At the HSE12 level, Ba3CoC4 (P-1) shows an electronic density of states near the Fermi level (within about 0.4 eV) of 0.257 states/eV per atom.